Calculated properties

Compound	Space group	Functional	Result
CuPdSe₂	Pmna	DFT-r2SCAN	states at the Fermi level 0.29 per eV per atom
Sc₈C₃OSe₃	R-3m	DFT-r2SCAN	unscreened plasma energy of free electrons 2.59 eV; least unscreened plasma energy over polarisations 1.73 eV; lowest plasmon 18.02 eV; sunlight absorbed by an opaque piece 64 %; daylight through a 10 nm film 43 %; width of hyperbolic range 0.00 eV
ZrPt₇Si₂	I4/mmm	DFT-r2SCAN	states at the Fermi level 0.21 per eV per atom
Sr₂InSnSe₅	Cmc2₁	r2SCAN+rVV10	field gradient Vzz (In) 8.48 ×10²¹ V/m²; field gradient's asymmetry (In) 0.73; quadrupole coupling size (In) 158 MHz; highest NQR line (In) 25.2 MHz; field gradient Vzz (Sn) -5.19 ×10²¹ V/m²; field gradient's asymmetry (Sn) 0.33